First-principles data

We ran MACE-MPA-0 (machine-learned potential) on Cu2TeSe [P-6m2, hexagonal] (-3% (0001) biaxial strain, out-of-plane dimension fixed) (remark: doubtful: it relaxed to a cell whose proportions differ from the given one's by over 8%) and found that its lowest optical phonon at the zone centre (negative if imaginary) is 90.78 cm⁻¹.

When InLiCl4 [R-3m, rhombohedral] (at a pressure of 6 GPa) is calculated with DFT-PBE, the lowest optical phonon at the zone centre (negative if imaginary) is -62.12 cm⁻¹.

We ran DFT-PBEsol on Na3OCl [Pm-3m] (-2% biaxial strain in the (111) plane) and found that its lowest optical phonon at the zone centre (negative if imaginary) is 69.08 cm⁻¹, its mean electronic relative permittivity is 2.933, its long-wavelength refractive index (mean over directions) is 1.713 and its birefringence (extraordinary less ordinary index) is 0.002.

We ran MACE-MPA-0 (machine-learned potential) on PtZrSi [Pnma, orthorhombic] (+3% (001) biaxial strain, out-of-plane dimension fixed) and found that its lowest optical phonon at the zone centre (negative if imaginary) is 60.96 cm⁻¹.

We ran MACE-MPA-0 (machine-learned potential) on Ga3Cd2CoHo [P-4m2, tetragonal] and found that its lowest optical phonon at the zone centre (negative if imaginary) is 56.17 cm⁻¹.

We ran DFT-r2SCAN on Ge2SiN4 [Cc, monoclinic] (ε_[010] = -3%, uniaxial) and found that its lowest optical phonon at the zone centre (negative if imaginary) is 170.9 cm⁻¹, its mean electronic relative permittivity is 4.940 and its long-wavelength refractive index (mean over directions) is 2.223.

We ran PET-OMat-S (machine-learned potential) on a freestanding sheet of WS2 (lattice parameters set to WSe2 values) and found that its lowest optical phonon at the zone centre (negative if imaginary) is 272.7 cm⁻¹.

When rutile MgF2 is calculated with DFT (LDA), the lowest optical phonon at the zone centre (negative if imaginary) is 55.82 cm⁻¹.

We ran PBE+D3(BJ) on ZrHfS4 [P-3m1, trigonal] and found that its lowest optical phonon at the zone centre (negative if imaginary) is 29.58 cm⁻¹, its mean electronic relative permittivity is 9.611 and its long-wavelength refractive index (mean over directions) is 3.100.

We ran PBE+D3(BJ) on Ga4Te2SeS [P3m1, trigonal] and found that its lowest optical phonon at the zone centre (negative if imaginary) is 20.00 cm⁻¹.

We ran PET-MAD-S 1.6 (machine-learned potential) on Cd2SiGeO6 [R3, rhombohedral] and found that its lowest optical phonon at the zone centre (negative if imaginary) is 120.2 cm⁻¹.

When Li5NaP2 [P3m1, trigonal] is calculated with PET-OMat-S+D3(BJ) (machine-learned potential), the lowest optical phonon at the zone centre (negative if imaginary) is 121.9 cm⁻¹.

We ran rev-vdW-DF2 on CdO [P4/nmm, tetragonal] (lattice parameters set to SnO values) and found that its lowest optical phonon at the zone centre (negative if imaginary) is -217.2 cm⁻¹.

When In2PAs [P-4m2] (+2.25% uniaxial strain along [001]) is calculated with DFT-PBEsol, the lowest optical phonon at the zone centre (negative if imaginary) is 59.08 cm⁻¹.

When trigonal Te [P3_121, trigonal] is calculated with PBE+D3(BJ), the lowest optical phonon at the zone centre (negative if imaginary) is 82.41 cm⁻¹.

We ran EAM (force field) on Mo3Ti [R-3m, rhombohedral] and found that its lowest optical phonon at the zone centre (negative if imaginary) is 134.4 cm⁻¹.

When Ir3Si [Pm-3m] (on the lattice of Ni3Si) is calculated with SevenNet-l3i5 (machine-learned potential), the lowest optical phonon at the zone centre (negative if imaginary) is 144.2 cm⁻¹.

When Ag3In [P-3m1] is calculated with DFT-PBEsol, the lowest optical phonon at the zone centre (negative if imaginary) is 50.88 cm⁻¹.

We ran GFN1-xTB (tight binding) on Co4GeSi3 [Pmc2_1, orthorhombic] (remark: doubtful: it relaxed to a cell whose proportions differ from the given one's by over 8%) and found that its lowest optical phonon at the zone centre (negative if imaginary) is 70.79 cm⁻¹.

When Al5Sc2BN8 [P3m1, trigonal] is calculated with MACE-MPA-0 (machine-learned potential), the lowest optical phonon at the zone centre (negative if imaginary) is -57.57 cm⁻¹.

When Si8C7Ge [Pm, monoclinic] is calculated with PET-OMat-S (machine-learned potential), the lowest optical phonon at the zone centre (negative if imaginary) is 118.0 cm⁻¹.

We ran MACE-MPA-0 (machine-learned potential) on Ga2Zn3O6 [R3m, rhombohedral] and found that its lowest optical phonon at the zone centre (negative if imaginary) is 56.49 cm⁻¹.

We ran DFT-PBE on Cs2SiF6 [Fm-3m, cubic] (at a pressure of 10 GPa) and found that its lowest optical phonon at the zone centre (negative if imaginary) is 99.15 cm⁻¹.

When NiPtGe [Pm, monoclinic] is calculated with SevenNet-0 (machine-learned potential), the lowest optical phonon at the zone centre (negative if imaginary) is 41.81 cm⁻¹.

We ran r2SCAN+rVV10 on a freestanding sheet of AgBP2S6 (isotropic in-plane strain of +1.5%) and found that its lowest optical phonon at the zone centre (negative if imaginary) is 40.32 cm⁻¹.

When Co2NiSi6 [P-3m1] (-3.6% biaxial strain in the (0001) plane) is calculated with GFN1-xTB (tight binding), the lowest optical phonon at the zone centre (negative if imaginary) is 72.32 cm⁻¹.

When ZnMnOS [P3m1, trigonal] is calculated with DFT-PBE, the lowest optical phonon at the zone centre (negative if imaginary) is 76.62 cm⁻¹.

We ran MACE-MPA-0 (machine-learned potential) on zinc-blende SiGe [F-43m] (-0.5% biaxial strain in the (001) plane) and found that its lowest optical phonon at the zone centre (negative if imaginary) is 318.7 cm⁻¹.

We ran DFT-PBEsol on a freestanding sheet of GaInSe2 and found that its lowest optical phonon at the zone centre (negative if imaginary) is 44.32 cm⁻¹.

When HfGeO4 [I41md] is calculated with MACE-MPA-0 (machine-learned potential), the lowest optical phonon at the zone centre (negative if imaginary) is 86.17 cm⁻¹.

When Ge3C [Pmn2_1, orthorhombic] is calculated with GFN1-xTB (tight binding), the lowest optical phonon at the zone centre (negative if imaginary) is 51.79 cm⁻¹.

When ZrSiS [P4/nmm] (-1% biaxial strain in the (001) plane) is calculated with MACE-MPA-0 (machine-learned potential), the lowest optical phonon at the zone centre (negative if imaginary) is 143.2 cm⁻¹.